AlN in non-crystalline form, reaction Al-N + HBr → Al-Br + H-N of one molecule with one Al-N bond, at one 1.86 Å bond picked for a low transition state, with the attacked Al bonded to 4 N, and the leaving N to 4 Al at angles of 86°, 107° and 162° to the bond, in the product; r2SCAN+rVV10 (remark: a learned potential made the glass; other bonds change too; the molecule falls apart with no barrier; the attacked bond doesn't fully break); distance of the departing nitrogen atom from the attacked aluminum atom 2.03 Å; Al(attacked)–Br(molecule) distance 2.57 Å; internuclear distance r from the transferred H to the Br of the attacking molecule 2.28 Å; separation between the departing nitrogen and the hydrogen being transferred 1.04 Å